Calculated properties

[r2SCAN] a-InGaZnO4 obtained at a quenching rate of 270 K ps⁻¹, O atom (bonded to 1 In, 1 Ga and 2 Zn at 1.89 to 2.15 Å), defect-free, quenched sample 7 (remark: such values missed their lab check; a learned potential made the glass): C_Q(¹⁷O) = -3.37 MHz, electric-field-gradient (EFG) asymmetry η = 0.81